First-principles data

| Compound | Space group | System | Theory | Bader charge on Cr in the most stable configuration [e] | Magnetic moment of Cr in the lowest-energy state [Bohr magnetons] | Defect-induced volume change upon relaxation, lowest-energy state [Å^3] | Shortest Cr-C distance in the lowest-energy state [Å] | Shortest Cr-W distance in the lowest-energy state [Å] |
|---|---|---|---|---|---|---|---|---|
| WC | P-6m2 | Cr migration by the interstitial mechanism | r2SCAN meta-GGA | 0.33 | 0 | 15.4 | 1.88 | 2.32 |